| Compound | Symmetry | Method | Result |
|---|---|---|---|
| Ti3MoAl | Cmcm | r2SCAN | electric field gradient Vzz at Mo -1.72 ×10²¹ V/m²; electric field gradient asymmetry η at the molybdenum nucleus 0.67; absolute value of eQV_zz/h at the molybdenum nucleus 0.915 MHz; highest-frequency Mo NQR line 0.256 MHz; electric field gradient Vzz at Al 0.28 ×10²¹ V/m²; electric field gradient asymmetry η at the aluminum nucleus 0.34 |
| CaLa2Au | Cmcm | r2SCAN | electric field gradient Vzz at Ca -1.46 ×10²¹ V/m²; electric field gradient asymmetry η at the calcium nucleus 0.36; absolute value of eQV_zz/h at the calcium nucleus 1.44 MHz; highest-frequency Ca NQR line 0.305 MHz; electric field gradient Vzz at La 7.38 ×10²¹ V/m²; electric field gradient asymmetry η at the lanthanum nucleus 0.77 |
| Cs2Gd2Se3S | P3m1 | r2SCAN+rVV10 | electric field gradient Vzz at S -0.56 ×10²¹ V/m²; electric field gradient asymmetry η at the sulfur nucleus 0.02; absolute value of eQV_zz/h at the sulfur nucleus 0.934 MHz; highest-frequency S NQR line 0.467 MHz |
| ScGe3Te6 | P21/m | r2SCAN+rVV10 | electric field gradient Vzz at Sc 0.85 ×10²¹ V/m²; electric field gradient asymmetry η at the scandium nucleus 0.18; absolute value of eQV_zz/h at the scandium nucleus 4.53 MHz; highest-frequency Sc NQR line 0.966 MHz |
| Rb2GaAlS4 | Fddd | r2SCAN+rVV10 | electric field gradient Vzz at Rb 3.33 ×10²¹ V/m²; electric field gradient asymmetry η at the rubidium nucleus 0.35; absolute value of eQV_zz/h at the rubidium nucleus 10.8 MHz; highest-frequency Rb NQR line 5.49 MHz; electric field gradient Vzz at Ga -1.85 ×10²¹ V/m²; electric field gradient asymmetry η at the gallium nucleus 0.25 |
| RbZn2(BO3)Br2 | R32 | r2SCAN | electric field gradient Vzz at Rb -0.162 ×10²¹ V/m²; electric field gradient asymmetry η at the rubidium nucleus 0.00; absolute value of eQV_zz/h at the rubidium nucleus 0.523 MHz; highest-frequency Rb NQR line 0.261 MHz; electric field gradient Vzz at Zn 1.94 ×10²¹ V/m²; electric field gradient asymmetry η at the zinc nucleus 0.00 |
| RbTlMgCl4 | P21/m | r2SCAN+rVV10 | electric field gradient Vzz at Rb -2.18 ×10²¹ V/m²; electric field gradient asymmetry η at the rubidium nucleus 0.08; absolute value of eQV_zz/h at the rubidium nucleus 7.02 MHz; highest-frequency Rb NQR line 3.52 MHz; electric field gradient Vzz at Tl -9.13 ×10²¹ V/m²; electric field gradient asymmetry η at the thallium nucleus 0.59 |
| YMn6Ga6 | Imm2 | r2SCAN | electric field gradient Vzz at Y 2.49 ×10²¹ V/m²; electric field gradient asymmetry η at the yttrium nucleus 0.74 |
| K2TlCd2F7 | I4/mmm | r2SCAN | electric field gradient Vzz at K -2.08 ×10²¹ V/m²; electric field gradient asymmetry η at the potassium nucleus 0.00; absolute value of eQV_zz/h at the potassium nucleus 3.04 MHz; highest-frequency K NQR line 1.52 MHz; electric field gradient Vzz at Tl 0.92 ×10²¹ V/m²; electric field gradient asymmetry η at the thallium nucleus 0.00 |
| GdYS2F2 | P4mm | r2SCAN | electric field gradient Vzz at Gd 3.40 ×10²¹ V/m²; electric field gradient asymmetry η at the gadolinium nucleus 0.01; absolute value of eQV_zz/h at the gadolinium nucleus 104 MHz; highest-frequency Gd NQR line 52.2 MHz; electric field gradient Vzz at Y 2.24 ×10²¹ V/m²; electric field gradient asymmetry η at the yttrium nucleus 0.00 |
| ordered Ba2Sb0.5P0.5 | P4/mmm | r2SCAN+rVV10 | electric field gradient Vzz at Ba -1.45 ×10²¹ V/m²; electric field gradient asymmetry η at the barium nucleus 0.72; absolute value of eQV_zz/h at the barium nucleus 8.26 MHz; highest-frequency Ba NQR line 4.47 MHz; electric field gradient Vzz at Sb -0.68 ×10²¹ V/m²; electric field gradient asymmetry η at the antimony nucleus 0.00 |
| AgIn | P-6m2 | r2SCAN | electric field gradient Vzz at Ag -0.97 ×10²¹ V/m²; electric field gradient asymmetry η at the silver nucleus 0.00; electric field gradient Vzz at In -8.24 ×10²¹ V/m²; electric field gradient asymmetry η at the indium nucleus 0.00; absolute value of eQV_zz/h at the indium nucleus 154 MHz; highest-frequency In NQR line 25.6 MHz |
| Sr2ScInS5 | Cmc21 | r2SCAN | electric field gradient Vzz at Sc 1.02 ×10²¹ V/m²; electric field gradient asymmetry η at the scandium nucleus 0.27; absolute value of eQV_zz/h at the scandium nucleus 5.44 MHz; highest-frequency Sc NQR line 1.16 MHz; electric field gradient Vzz at In 13.5 ×10²¹ V/m²; electric field gradient asymmetry η at the indium nucleus 0.75 |
| La2Zn4Ga3Sn | P-4m2 | r2SCAN | electric field gradient Vzz at La 5.75 ×10²¹ V/m²; electric field gradient asymmetry η at the lanthanum nucleus 0.25; absolute value of eQV_zz/h at the lanthanum nucleus 28.7 MHz; highest-frequency La NQR line 6.10 MHz; electric field gradient Vzz at Sn -14.2 ×10²¹ V/m²; electric field gradient asymmetry η at the tin nucleus 0.00 |
| Ti2MoRu | P4/mmm | r2SCAN | electric field gradient Vzz at Ti 0.16 ×10²¹ V/m²; electric field gradient asymmetry η at the titanium nucleus 0.00; absolute value of eQV_zz/h at the titanium nucleus 0.966 MHz; highest-frequency Ti NQR line 0.207 MHz; electric field gradient Vzz at Mo 2.36 ×10²¹ V/m²; electric field gradient asymmetry η at the molybdenum nucleus 0.00 |
| YCuSb2 | P4/nmm | r2SCAN | electric field gradient Vzz at Y 0.87 ×10²¹ V/m²; electric field gradient asymmetry η at the yttrium nucleus 0.00; electric field gradient Vzz at Cu 0.12 ×10²¹ V/m²; electric field gradient asymmetry η at the copper nucleus 0.00; absolute value of eQV_zz/h at the copper nucleus 0.614 MHz; highest-frequency Cu NQR line 0.307 MHz |